Calculations on orthorhombic calcium lanthanum silver selenide CaLaAgSe₃ in Cmcm with r²SCAN+rVV10 yield an EFG tensor eigenvalue Vzz for La of 4.25 ×10²¹ V/m², a La quadrupolar asymmetry parameter ηQ of 0.07, a La quadrupolar coupling magnitude of 21.2 MHz and a max. NQR freq. (La) of 4.53 MHz.
Calculations on CaPtH3 in C2/c with r²SCAN yield a splitting of the top two valence bands of 0.20 eV.
With r²SCAN, we obtain for Ca2Co2Rh2IrB4 in Fmmm a g(EF) of 0.41 per eV per atom.
Calculations on La6As3Se2S in C2/m with r²SCAN+rVV10 yield a reflectance at 450 nm of 28 %, a reflectance at 550 nm of 26 %, a reflectance at 633 nm of 17 % and a reflectance at 650 nm of 15 %.
With r²SCAN, we obtain for hexagonal Sc-Ga-Sn compound Sc₅GaSn₃ in P6₃/mcm a density of states at the Fermi energy including spin-orbit interaction of 0.92 per eV per atom.
Calculations on monoclinic Ba-Ag-In compound Ba₃Ag₄In₇ in C2/m with r²SCAN yield a partial DOS of Ba 5d states at EF per eV and Ba atom of 0.67, a partial DOS of Ag 4d states at EF per eV and Ag atom of 0.053, a partial DOS of In 5s states at EF per eV and In atom of 0.079 and a partial DOS of In 5p states at EF per eV and In atom of 0.58.
Calculations on orthorhombic strontium bismuth gallium telluride Sr₂BiGaTe₅ in Cmc2₁ with r²SCAN+rVV10 yield a band gap pressure coefficient of -10.1 meV/GPa, a calculated band-gap deformation potential dE_g/d ln V of 0.36 eV, a calculated hydrostatic deformation potential of the lowest direct gap (dE/d ln V) of 0.64 eV and a bulk modulus under hydrostatic loading of 35.6 GPa.
With r²SCAN, we obtain for tetragonal iron nickel gallium nitride FeNi₂GaN in P4/mmm a mean Bader charge on iron atoms of 0.63 e, a mean Bader charge on nickel atoms of 0.26 e, a mean Bader charge on gallium atoms of 0.19 e and a mean Bader charge on nitrogen atoms of -1.33 e.
With r²SCAN+rVV10, we obtain for triclinic lithium lead palladium chloride Li₂PbPdCl₈ in P1̄ an EFG tensor eigenvalue Vzz for Li of 0.092 ×10²¹ V/m², a Li quadrupolar asymmetry parameter ηQ of 0.98, a Li quadrupolar coupling magnitude of 0.089 MHz, a max. NQR freq. (Li) of 0.051 MHz, an EFG tensor eigenvalue Vzz for Pb of 26.6 ×10²¹ V/m² and a Pb quadrupolar asymmetry parameter ηQ of 0.67.
Calculations on triclinic Pd(NH₃)₂(NO₂)₂ in P1̄ with r²SCAN+rVV10 yield a hole band mass in a direction inclined at 15° to [100] of 3.8 m_e, a hole effective mass at 20° from the c* axis of 9.6 m_e and an effective mass of holes at 21° to the ac-plane normal of 25 m_e.
With r²SCAN, we obtain for monoclinic thallium copper selenide TlCu₃Se₂ in C2/m a C44 of 12.1 GPa, a C55 of 16.8 GPa, a C66 of 14.6 GPa, a C15 of -5.4 GPa, a C25 of 2.8 GPa and a C35 of 0.7 GPa.
Calculations on trigonal potassium copper mercury fluoride KCuHgF₆ in P312 with r²SCAN yield a VBM offset between the two spin channels of 0.07 eV and an energy separation between the spin-up and spin-down conduction band minima of 1.97 eV.
With r²SCAN, we obtain for hexagonal Y-Co-Ga compound YCo₃Ga₂ in P6/mmm a bare intraband plasma frequency ħω_p of 1.85 eV, a minimum unscreened ħω_p over polarizations of 1.70 eV, an energy of the lowest-lying plasmon of 15.14 eV, a plasmonic FOM (−Re ε/Im ε) at 633 nm of 0.01, a solar absorptance at zero transmittance of 42 % and a luminous transmittance of a 10 nm thick film of 24 %.
With HSE, we obtain for monoclinic NiAu₂GeO₄ in P2/m a calculated band gap of 0.92 eV.
With r²SCAN, we obtain for tetragonal La-Ni-Ga compound LaNi₃Ga₄ in P4/mmm a bulk modulus K of 111 GPa.
Calculations on tetragonal K₅CuO₂Se in P4/mmm with r²SCAN+rVV10 yield an EFG tensor eigenvalue Vzz for Cu of -9.93 ×10²¹ V/m², a Cu quadrupolar asymmetry parameter ηQ of 0.00, a Cu quadrupolar coupling magnitude of 52.8 MHz, a max. NQR freq. (Cu) of 26.4 MHz, an EFG tensor eigenvalue Vzz for O of 5.63 ×10²¹ V/m² and an O quadrupolar asymmetry parameter ηQ of 0.00.
Calculations on CaMg30FeO32 in P4/mmm with r²SCAN+U yield a C11 of 302 GPa, a C12 of 92.4 GPa, a C13 of 95.6 GPa, a C33 of 309 GPa, a C44 of 148 GPa and a C66 of 144 GPa.
With r²SCAN+U+rVV10, we obtain for triclinic InCrSbF₆ in P1 a band gap pressure coefficient of -120 meV/GPa, a calculated band-gap deformation potential dE_g/d ln V of 2.49 eV, a calculated hydrostatic deformation potential of the lowest direct gap (dE/d ln V) of 3.82 eV, a relative change in magnetic moment per unit volumetric strain, (dM/M)/(dV/V) of 0.01 and a bulk modulus under hydrostatic loading of 20.8 GPa.
With r²SCAN+rVV10, we obtain for monoclinic cadmium aluminum bromide CdAl₂Br₈ in C2/m an average volume per atom of 31.4 Å3/atom.
Calculations on rhombohedral yttrium beryllium arsenide YBe₃As₃ in R3̄ with r²SCAN yield a Be–As nearest-neighbor distance of 2.29 Å and an Y–As nearest-neighbor distance of 2.86 Å.
Calculations on tetragonal lanthanum bismuth telluride La₂BiTe in I4₁/amd with r²SCAN+rVV10 yield a shear modulus of elasticity of 30.4 GPa, a Young's modulus of elasticity of 77.4 GPa, a Poisson's coefficient ν of 0.27, a ρ_calc of 7.28 g/cm^3, a bulk modulus under hydrostatic loading of 57.0 GPa and a universal anisotropy of 2.6.
Calculations on MnVCl6 in P1 with r²SCAN+U+rVV10 yield an average volume per atom of 23.2 Å3/atom.
With r²SCAN, we obtain for orthorhombic Ni-Pt compound Ni₅Pt₃ in Cmmm a g(EF) of 1.24 per eV per atom.
With r²SCAN+rVV10, we obtain for monoclinic C₈H₅CoKO₅ in C2/c a 2p orbital population per C atom (occupied states) of 2.4, a centroid of the occupied C 2p PDOS (E_VBM = 0) of -6.45 eV, a 2p orbital population per O atom (occupied states) of 4.8 and a centroid of the occupied O 2p PDOS (E_VBM = 0) of -5.23 eV.